DFT results

r²SCAN+rVV10 run on BaSnO (space group P4/nmm), (103) surface (remark: perhaps lowered by a distortion) finished: surface energy = 0.41 J/m2
DFT-r2SCAN run on BeAgNaSiS4 (space group Pc, no. 7), (010) surface plane finished: surface energy = 0.31 J/m2
DFT-PBEsol run on hexagonal ZrO, (11-22) surface plane finished: surface energy = 1.80 J/m2
DFT-r2SCAN run on Ir3Rh2NiTa2 (space group P-4m2, no. 115), (110) surface plane, spin polarisation off finished: surface energy = 3.14 J/m2
DFT-r2SCAN run on Ni2CoTa (space group Pmmn, no. 59), (201) surface plane finished: surface energy = 2.72 J/m2
DFT-r2SCAN run on Ir7Ti9N2 (space group Pm-3m, no. 221), (100) surface plane finished: surface energy = 2.32 J/m2
DFT-r2SCAN run on Ca17CuMo5ReO36 (space group P1), (012) surface finished: surface energy = 0.98 J/m2
DFT-r2SCAN run on Pd3NaGe2 (space group Imma, no. 74), (101) surface plane finished: surface energy = 1.05 J/m2
DFT-r2SCAN run on Th2Zn6Lu2O6S7 (space group Amm2, no. 38), (001) surface plane finished: surface energy = 0.75 J/m2
DFT-r2SCAN run on LuF3 (space group P-3c1, no. 165), (0001) surface plane finished: surface energy = 0.61 J/m2
DFT-r2SCAN run on ZnPd2Sr2 (space group Immm, no. 71), (011) surface plane finished: surface energy = 0.69 J/m2
DFT-r2SCAN run on ZrCe2O6 (space group Ccce, no. 68), (111) surface plane finished: surface energy = 1.07 J/m2
DFT-r2SCAN run on FeNi3Si2P10 (space group P-1), (11-1) surface, no spin finished: surface energy = 1.27 J/m2
r²SCAN+rVV10 run on Cs2Cd3S4 (space group Ibam), (123) surface finished: surface energy = 0.43 J/m2
DFT-r2SCAN run on Re2Ti4O (space group Fd-3m, no. 227), (210) surface plane finished: surface energy = 2.52 J/m2
DFT-r2SCAN run on Ba2Pt (space group Pnma), (101) surface finished: surface energy = 0.31 J/m2
DFT-r2SCAN run on Na8Ta9N18 (space group C2/m), (100) surface finished: surface energy = 0.89 J/m2
r²SCAN+U run on Al3MoO6 (space group R-3), (0001) surface finished: surface energy = 1.51 J/m2
DFT-r2SCAN run on GdGa15As16 (space group I-43m), (110) surface (remark: perhaps lowered by a distortion) finished: surface energy = 1.07 J/m2
DFT-r2SCAN run on Mo2NbC2O2 (space group P-3m1, no. 164), (0001) surface plane finished: surface energy = 0.05 J/m2
r²SCAN+rVV10 run on SnSrSe2 (space group C2/m, no. 12), (201) surface plane finished: surface energy = 0.45 J/m2
r²SCAN+rVV10 run on Hg3MgSe4 (space group P-43m, no. 215), (210) surface plane finished: surface energy = 0.37 J/m2
DFT-r2SCAN run on Cu2ThAs2 (space group P-3m1, no. 164), (01-13) surface plane finished: surface energy = 0.65 J/m2
DFT-r2SCAN run on Nb3BiAgNa11O16 (space group Cm, no. 8), (010) surface plane finished: surface energy = 0.93 J/m2
DFT-r2SCAN run on CoHfP (space group Pnma, no. 62), (101) surface plane, spin polarisation off finished: surface energy = 2.25 J/m2
DFT-r2SCAN run on AlZrPt2 (space group P63/mmc, no. 194), (0001) surface plane finished: surface energy = 2.02 J/m2
DFT-r2SCAN run on GaCuSr (space group Pnma, no. 62), (101) surface plane finished: surface energy = 0.53 J/m2
DFT-r2SCAN run on NbZrGe (space group P4/nmm, no. 129), (110) surface plane finished: surface energy = 2.12 J/m2
DFT-r2SCAN run on ScCu2YS4 (space group P2/m, no. 10), (10-2) surface plane finished: surface energy = 0.48 J/m2
DFT-r2SCAN run on AlBiSiO5 (space group P21/c, no. 14), (100) surface plane finished: surface energy = 0.91 J/m2
DFT-r2SCAN run on SnHgSCl2 (space group Cmcm, no. 63), (130) surface plane finished: surface energy = 0.17 J/m2
r²SCAN+rVV10 run on Ir2RuPdTe8 (space group P21/m, no. 11), (100) surface plane finished: surface energy = 0.83 J/m2